DFT results

Q: What does PBE give for Na8GaNbO8 in C2/m?
A: The mean distance d_avg of the 4 nearest atoms from the Na site is 2.331 angstrom.